Calculated properties

Calculations on a neutral vacancy on the tantalum sublattice (V_Ta) (site 1 of 2) in ZrTa3C4 (R-3m) (32-site supercell, all Δμ = 0 relative to the elemental phases) with SCAN+rVV10 (remark: doubtful: it includes the strain energy of another functional's geometry) yield a defect formation energy of 5.3 eV.
With DFT (r2SCAN), we obtain for In2BNP2 (P3m1) an electronic density of states near the Fermi level (within about 0.4 eV) of 0.078 states/eV per atom.
With PBEsol+DMFT, we obtain for a neutral hydrogen interstitial defect (H_i) in MnCr2Se4 (P-1) (periodic cell with 28 atoms) a largest paramagnetic-state d-shell local moment at long times of 4.557 μB and a maximum instantaneous local moment of a d shell of 4.610 μB.
With r2SCAN-L, we obtain for the (001) surface of Ti4NiAl7 (Immm) (18.0 Å film) an electronic density of states near the Fermi level (within about 0.2 eV) of 0.649 states/eV per atom.